Crystal	Symmetry	Method	Theoretical minimum vertical band gap [eV]
B₈N₇P	Fmm2	PBE0@PBE	3.899